r2SCAN+rVV10 run on α-cristobalite SiO₂(101) at a hydroxyl coverage of 4.9 nm⁻² (one OH per silanol Si), reaction O-Ta(NMe2)2(OH)2* + H2O → O-Ta(NMe2)(OH)3* + HNMe2 (co-reactant's ligand exchange; following O-H* + Ta(NMe2)5 → O-Ta(NMe2)4* + HNMe2 and then O-Ta(NMe2)4* + H2O → O-Ta(NMe2)3(OH)* + HNMe2 and then O-Ta(NMe2)3(OH)* + H2O → O-Ta(NMe2)2(OH)2* + HNMe2; the grafted Ta is bonded to one O and one OH of the surface), computational cell spanning 1.63 nm^2 (remark: charges from the smooth valence density) finished: Bader charge of the reacting Ta atom at the transition state = 2.88 e, Bader charge of the reacting N atom at the transition state = -1.25 e
HSE06 hybrid DFT run on tetragonal GeO₂, Mo(Ge) defect, charge +1, spin 1/2, about D2h symmetry, nucleus: Ge with 6 O at 1.87 to 1.94 Å, 3.47 Å from the atom with the most spin, mean of 4 alike (remark: the isotropic part lacks core polarization) finished: isotropic ⁷³Ge hyperfine coupling a = -8.25 MHz, axial ⁷³Ge hyperfine coupling b (A∥ = a + 2b) = -0.39 MHz
PBEsol on HSE06 geometries run on monoclinic HfO2 (space group P21/c), C on O's site next to Nb on Hf's site, charge 0, spin 1/2, on the O site with 4 Hf at a mean 2.20 Å, about C1 symmetry, nucleus: Nb with 6 O at 1.95 to 2.30 Å and 1 C at 2.00 Å, part of the defect, 2.0 Å from the atom with the most spin (remark: transition-metal guests' couplings missed their lab check; this charge is never the stable one) finished: isotropic ⁹³Nb hyperfine coupling a = -29.2 MHz, axial ⁹³Nb hyperfine coupling b (A∥ = a + 2b) = 6.19 MHz
r2SCAN meta-GGA run on amorphous InGaZnO_x (In/Ga/Zn molar ratio 1/4/1), Ga atom (bonded to 4 O; 3.92 Å from the defect) at an O vacancy with one H 2.5 Å away (charge +1; as H on metal; the missing O was bonded to 3 Ga; the metals nearest to the vacant site are Ga at 1.8 Å, Ga at 2.2 Å, Ga at 2.3 Å, Zn at 2.8 Å and Ga at 3.1 Å) (remark: such values missed their lab check; a learned potential made the glass) finished: quadrupole coupling C_Q of ⁷¹Ga = -14.6 MHz, field-gradient asymmetry η = 0.78
r2SCAN+rVV10 run on (111) surface of TiN with a full oxygen overlayer where the next nitrogen layer would lie and hydrogen on every third oxygen atom, Hf atom (in C11H24HfN3, which has no bond to the surface; bonded to 3 N and 5 C) of reacted HfCp(NMe2)3 (turned into C11H24HfN3 (with H from the slab, with no bond to the surface)), coverage 0.62 × 10¹⁴ cm⁻² (remark: an idealized termination; other products may be lower) finished: shortest bond length Hf-N = 2.02 Å, longest bond length Hf-N = 2.28 Å, shortest bond length Hf-C = 2.47 Å, longest bond length Hf-C = 2.50 Å, height above the adsorbate-free surface's top heavy atom = 3.6 Å
r2SCAN with HSE06 band edges run on ferroelectric LiNbO₃ (space group R3c, No. 161), Rh(Nb) defect (remark: a further charge may be stable) finished: highest stable charge = 2 e
r2SCAN meta-GGA run on Ge (space group Fd3̄m, No. 227), periodically ordered alloy containing 1 C_Ge per 16 Ge lattice sites, F4̄3m Ge₁₅C cell, zero net charge, [111] tensile loading, transverse and shear stresses relaxed finished: transverse strain (perpendicular to the load and to [1-10], at 15% tensile strain) = -1.5 %, transverse strain (perpendicular to the load and to [1-10], at 17.5% tensile strain) = -1.6 %, transverse strain (perpendicular to the load and to [1-10], at 20% tensile strain) = -1.6 %
r2SCAN with half a core hole run on amorphous oxide of In and Zn in the atomic ratio 1:1, mean spectrum of 56 random O atoms, pristine, broadened by 1 eV, energies aligned to the experimental peak of ZnO (remark: such values missed their lab check; a learned potential made the glass) finished: onset of the O K-edge absorption (where the cross-section reaches 0.25 Mb) = 531.38 eV, centroid of the O K-edge absorption (over 528 to 548 eV) = 538.46 eV, peak energy of the O K-edge absorption (1st of 2 peaks) = 533.8 eV, peak energy of the O K-edge absorption (2nd of 2 peaks) = 537.8 eV
LAK with a full core hole on r2SCAN geometries run on amorphous oxide of In and Ga in the atomic ratio 2:1, O atom (neighbours In at 2.00 Å (which has 5 O), In at 2.09 Å (5 O), In at 2.13 Å (6 O)), defect-free, melt-quenched sample 7, broadened by 1 eV, energy scale aligned to the experimental peak of ZnO (remark: such values missed their lab check; a learned potential made the glass) finished: onset of the O K-edge absorption (where the cross-section reaches 0.25 Mb) = 531.44 eV, centroid of the O K-edge absorption (over 528 to 548 eV) = 538.45 eV, peak energy of the O K-edge absorption (1st of 2 peaks) = 533.3 eV, peak energy of the O K-edge absorption (2nd of 2 peaks) = 537.9 eV
ωB97X-D3(BJ) run on transition state of the gas-phase protolysis Ti(CH3)2Cp2 + HI → Ti(CH3)2CpI + CpH, spin multiplicity 1, reaction step 2/2 finished: H-C distance (bond that the reaction forms) = 1.13 Å, H-C Mayer bond order (bond that the reaction forms) = 0.77
r2SCAN+rVV10 run on one Mg adatom at the A step of Al(111), the step with a square microfacet (remark: this method missed its lab check on metal adatoms) finished: adsorption energy at the step's foot, from the free atom (negative if bound) = -1.950 eV
r2SCAN+rVV10 run on one H atom on defective freestanding ML h-BN (single V_N), at the saddle point for crossing the sheet, with one of the relaxed defect's two inequivalent sides defined as upper finished: net spin moment = 0.00 μB
r2SCAN meta-GGA run on A-type La₂O₃, (Hᵢ–Y(La)) defect complex, charge +1, C1 symmetry, local vibrational mode: the 3rd highest of 3, a bend or wag of H across its bond to O finished: share of the mode's kinetic energy (on the defect's H) = 0.88, share of the mode's kinetic energy (on an O 0.98 Å from the defect's H) = 0.04, share of the mode's kinetic energy (on a nearby O) = 0.02, angle of the motion from the c axis (for the defect's H) = 54 degrees
r2SCAN meta-GGA run on Pt (space group Fm3̄m, No. 225), Sᵢ defect, in equilibrium with H₂S and H₂ at 1 bar each, compound phases excluded (remark: not checked against measurements; run without spin, though r2SCAN would give the crystal moments; the small cell strains the interstitial, raising its energy) finished: log10 of the solubility in S atoms per host atom (100 °C) = -38.4, log10 of the solubility in S atoms per host atom (400 °C) = -22.5, log10 of the solubility in S atoms per host atom (800 °C) = -15.0
r2SCAN+rVV10 run on wurtzite ZnO with lanthanum substituted on 4.17% of cation sites and a compensating cation-vacancy concentration of 2.08% of cation sites, zero pressure, single Zn₄₅La₂O₄₈ SQS realization, uniform (no nucleation or domain walls) switching through the layered hexagonal structure (remark: this method missed its lab check; real films switch at far lower fields) finished: intrinsic coercive field from the path's steepest slope (forward) = 17.6 MV/cm, intrinsic coercive field from the path's steepest slope (backward) = 19.1 MV/cm
PBEsol at r2SCAN's lattice run on 4H-SiC, (V(Si)–F(C)) defect complex, 4H structure, net charge 0, near-Cs geometry, strictly C1 finished: mean distance from F to 2 Si neighbours (for the defect's F) = 1.944 Å